Compound	Case	Theory	Remark	Result
a 2-atom Rh cluster on bare Ge(100), with buckled dimers (p(2×2))	lowest form found, including any reaction with the surface	HSE06+D3(BJ)//r²SCAN+rVV10	the same calculation in r2SCAN+rVV10 missed its lab check; an atom lies within the surface; may include a change of the surface itself; it reacts with the surface, and a lower structure may well be missing	energy gain per atom on clustering of isolated adatoms (positive if clustering is favorable) 0.59 eV
Cu(111)-supported Bi4 cluster	lowest-energy geometry found, no chemical reaction with the support	r²SCAN+rVV10	this method missed its lab check; a larger cell may hold a lower, longer shape	energy gain per atom on clustering of isolated adatoms (positive if clustering is favorable) 0.29 eV; binding energy of one atom to the rest of the adsorbed cluster, relative to an isolated adatom (positive if bound) 0.39 eV; average binding energy per atom of the supported cluster, free-atom reference (positive = bound) 3.28 eV; fragmentation energy into adsorbed clusters of 2 and 2 atoms 0.56 eV
Ni6 cluster adsorbed on monolayer WSe$_2$	lowest-energy geometry found, no chemical reaction with the support	rev-vdW-DF2	the same calculation in r2SCAN+rVV10 missed its lab check	energy gain per atom on clustering of isolated adatoms (positive if clustering is favorable) 0.31 eV; formation energy per atom with respect to bulk metal 1.78 eV
IrO$_2$(110)-supported Ir_3 cluster (bare support)	lowest-energy geometry found, no chemical reaction with the support	RPBE	the same calculation in r2SCAN+rVV10 missed its lab check; may include a change of the surface itself; the thin slab distorts	energy gain per atom on clustering of isolated adatoms (positive if clustering is favorable) 1.14 eV; binding energy of one atom to the rest of the adsorbed cluster, relative to an isolated adatom (positive if bound) 1.48 eV
Ni4 cluster on freestanding monolayer MoS$_2$ with one in 16 top S atoms missing	lowest-energy geometry found, no chemical reaction with the support	r²SCAN+rVV10	this method missed its lab check; each separated part has a vacancy of its own	energy gain per atom on clustering of isolated adatoms (positive if clustering is favorable) -0.50 eV; binding energy of one atom to the rest of the adsorbed cluster, relative to an isolated adatom (positive if bound) -0.87 eV; fragmentation energy into adsorbed clusters of 2 and 2 atoms 0.14 eV
TiC(100)-supported Mo_3 cluster (bare support)	lowest-energy geometry found, no chemical reaction with the support	DFT-PBEsol	the same calculation in r2SCAN+rVV10 missed its lab check; rests on an intact structure that is metastable against reacting with the surface	energy gain per atom on clustering of isolated adatoms (positive if clustering is favorable) 0.78 eV; binding energy of one atom to the rest of the adsorbed cluster, relative to an isolated adatom (positive if bound) 1.38 eV; formation energy per atom with respect to bulk metal 1.90 eV; average binding energy per atom of the supported cluster, free-atom reference (positive = bound) 5.22 eV
a 4-atom Rh cluster on α-cristobalite SiO2(101) with 4.9 Cl per nm²	lowest form found, unreacted with the surface	rev-vdW-DF2	the same calculation in r2SCAN+rVV10 missed its lab check; rests on an intact structure that is metastable against reacting with the surface	energy gain per atom on clustering of isolated adatoms (positive if clustering is favorable) 1.56 eV; binding energy of one atom to the rest of the adsorbed cluster, relative to an isolated adatom (positive if bound) 3.25 eV; formation energy per atom with respect to bulk metal 2.89 eV; average binding energy per atom of the supported cluster, free-atom reference (positive = bound) 3.22 eV; fragmentation energy into adsorbed clusters of 2 and 2 atoms 4.03 eV
Rh_4 cluster on graphene	lowest-energy geometry found, no chemical reaction with the support	r²SCAN+rVV10	this method missed its lab check	energy gain per atom on clustering of isolated adatoms (positive if clustering is favorable) 1.51 eV; binding energy of one atom to the rest of the adsorbed cluster, relative to an isolated adatom (positive if bound) 2.71 eV; formation energy per atom with respect to bulk metal 2.87 eV; average binding energy per atom of the supported cluster, free-atom reference (positive = bound) 2.92 eV; fragmentation energy into adsorbed clusters of 2 and 2 atoms 3.26 eV
cluster of 2 Ir atoms on the 2×1-reconstructed Si(100) surface with one Cl adsorbed on each dimer atom	most stable isomer identified, with any surface reaction	DFT-PBEsol	the same calculation in r2SCAN+rVV10 missed its lab check; an atom lies within the surface; may include a change of the surface itself; includes the cost of raising sunken adatoms to the surface; it reacts with the surface, and a lower structure may well be missing	energy gain per atom on clustering of isolated adatoms (positive if clustering is favorable) 0.06 eV
2-atom Mo cluster on bare NiSi(010), in the setting Pnma, whose b is the shortest axis	most stable isomer identified, with any surface reaction	r²SCAN+rVV10	this method missed its lab check; may include a change of the surface itself; it reacts with the surface, and a lower structure may well be missing; the thin slab distorts; the surface is metastable, as it has a lower form	energy gain per atom on clustering of isolated adatoms (positive if clustering is favorable) 0.12 eV; formation energy per atom with respect to bulk metal 0.60 eV; average binding energy per atom of the supported cluster, free-atom reference (positive = bound) 5.38 eV
Ti_2 adsorbed on pristine β-Mo$_2$N(001)	lowest-energy geometry found, no chemical reaction with the support	DFT-PBEsol	the same calculation in r2SCAN+rVV10 missed its lab check; rests on an intact structure that is metastable against reacting with the surface	energy gain per atom on clustering of isolated adatoms (positive if clustering is favorable) 0.20 eV; binding energy of one atom to the rest of the adsorbed cluster, relative to an isolated adatom (positive if bound) 0.41 eV; formation energy per atom with respect to bulk metal 0.48 eV; average binding energy per atom of the supported cluster, free-atom reference (positive = bound) 5.34 eV
TaC(100)-supported Rh_4 cluster (bare support)	lowest-energy geometry found, no chemical reaction with the support	DFT-PBEsol	the same calculation in r2SCAN+rVV10 missed its lab check	energy gain per atom on clustering of isolated adatoms (positive if clustering is favorable) 0.46 eV; binding energy of one atom to the rest of the adsorbed cluster, relative to an isolated adatom (positive if bound) 0.51 eV; formation energy per atom with respect to bulk metal 0.62 eV; average binding energy per atom of the supported cluster, free-atom reference (positive = bound) 6.06 eV; fragmentation energy into adsorbed clusters of 2 and 2 atoms 0.54 eV